First-principles data

| Compound | System | Method | Remark | Change in adsorption energy from the clean surface (positive if weaker) [eV] |
|---|---|---|---|---|
| CO on O-precovered Mo(110) (11.4 O/nm²) | surface cell area 1.75 nm² | r2SCAN+rVV10//rev-vdW-DF2 | the same calculation in rev-vdW-DF2 missed its lab check on clean surfaces; the layer rearranges into a higher form than its reference, and a lower one may exist; the layer has a lower arrangement that the search missed; the clean surface's cell may differ in width | 0.67 |
| N2H4 adsorbed on the MeCp-precovered Ir(111) surface (1.9 MeCp/nm²) | surface cell area 1.61 nm² | optB88-vdW//rev-vdW-DF2 | the same calculation in rev-vdW-DF2 missed its lab check on clean surfaces; the clean surface's cell may differ in width | 0.39 |
| BCl2 adsorbed on Ru(0001) precovered with 23.6 B per nm² | 1.02 nm² cell | rev-vdW-DF2 | this method missed its lab check on clean surfaces; an adsorbed state may be short-lived; the layer has a lower arrangement that the search missed; the search may have missed a lower arrangement of the layer | 0.23 |
| Cp adsorbed on Al/Ni-terminated NiAl(110) precovered with 0.6 Ni(Cp) per nm² | surface cell area 1.64 nm² | r2SCAN+rVV10//rev-vdW-DF2 | the same calculation in rev-vdW-DF2 missed its lab check on clean surfaces; the clean surface's cell may differ in width | 0.03 |
| NH3 adsorbed on the Rh(111) surface with 1.9 preadsorbed EtCp ligands per nm² | surface cell area 1.57 nm² | r2SCAN+rVV10//rev-vdW-DF2 | the same calculation in rev-vdW-DF2 missed its lab check on clean surfaces; the slab's lower magnetic state isn't used; the clean surface's cell may differ in width | 0.43 |
| SiH2Cl(ads) on Si-terminated t-MoSi2(112) (F precoverage = 14.5 nm⁻²) | surface cell area 1.24 nm² | rev-vdW-DF2 | this method missed its lab check on clean surfaces; the surface itself rearranges; the layer rearranges into a higher form than its reference, and a lower one may exist; an adsorbed state may be short-lived; the layer has a lower arrangement that the search missed; may include a further rebuilding of the surface | 0.82 |
| Ti(cyclo[CCHCHCHCH]) adsorbed on Si-terminated C54-TiSi2(111) precovered with 2.2 Ti(Cp) per nm² | surface cell area 1.82 nm² | RPBE//rev-vdW-DF2 | the same calculation in rev-vdW-DF2 missed its lab check on clean surfaces; the clean surface's cell may differ in width | 1.42 |